Computed values

Task: estimate the r²SCAN on HSE06 geometries result for the Ni(i) defect in α-Al2O3 (charge +3, spin 1/2, about Ci symmetry, nucleus: Ni with 6 O at 1.85 to 1.98 Å and 2 Al at 2.27 to 2.28 Å, part of the defect and with the most spin) (remark: not checked against measurements).
Answer: quadrupole coupling eQVzz/h of ⁶¹Ni -43.1 MHz

Task: estimate the PBEsol on HSE06 geometries result for the Ni(Si) defect in sinoite (Si2N2O) (charge +1, spin 5/2, about C1 symmetry, nucleus: Ni with 1 O at 1.75 Å and 3 N at 1.85 to 1.89 Å, part of the defect and with the most spin) (remark: not checked against measurements; the sign means little, as η is near 1).
Answer: quadrupole coupling eQVzz/h of ⁶¹Ni -16.7 MHz

Q: What does r²SCAN on HSE06 geometries give for Ni on Ti's site in anatase TiO2 [I41/amd] (charge -1, spin 1/2, about D2d symmetry, nucleus: Ni with 6 O at 1.85 to 1.99 Å, part of the defect and with the most spin) (remark: not checked against measurements)?
A: The quadrupole coupling eQVzz/h of ⁶¹Ni is 28.2 MHz.

Task: estimate the DD-PBE0 on HSE06 geometries result for the Ni(Al) defect in wurtzite AlN [P63mc] (charge -2, spin 1/2, about Cs symmetry, nucleus: Ni with 4 N at 2.06 to 2.18 Å, part of the defect and with the most spin) (remark: not checked against measurements).
Answer: quadrupole coupling eQVzz/h of ⁶¹Ni 85.1 MHz